How well do first-principles methods describe α″-Cd3As2 (P42/nmc)?

Density: calculated: r2SCAN+rVV10 6.33 g/cm³ | measured: 6.25 g/cm³ (D5_9)